{"formula": "HfO₂(1̄11) (monoclinic, chlorinated surface, 9.2 Cl/nm²)", "case": "top Hf atom (originally bonded to 4 O and 3 Cl) carrying 2 SCH3 (the surface has 2 Cl fewer), surface unit cell of 1.31 nm²", "xc": "r2SCAN+rVV10", "remark": "includes the strain of a crowded layer", "Bader charge of the Hf atom [e]": 2.45, "total Bader charge of the ligands [e]": -1.12, "outward displacement of the Hf atom [Å]": 2.37, "length of the Hf atom's shortest bond to the surface [Å]": 2.09, "number of the Hf atom's remaining bonds to the surface": 2}
{"formula": "HfF4(100)", "case": "top Hf atom (originally bonded to 6 F) carrying 1 tfac (the surface has 1 F fewer; tfac = trifluoroacetylacetonate), 1.52 nm² cell", "xc": "r2SCAN+rVV10", "Bader charge of the Hf atom [e]": 2.90, "total Bader charge of the ligands [e]": -0.56, "outward displacement of the Hf atom [Å]": 0.01, "length of the Hf atom's shortest bond to the surface [Å]": 2.04, "number of the Hf atom's remaining bonds to the surface": 5}
{"formula": "(100) HfF₄ surface", "case": "top Hf atom (originally bonded to 6 F), surface unit cell of 1.52 nm²", "xc": "r2SCAN+rVV10", "Bader charge of the Hf atom [e]": 2.91, "length of the Hf atom's shortest bond to the surface [Å]": 2.01}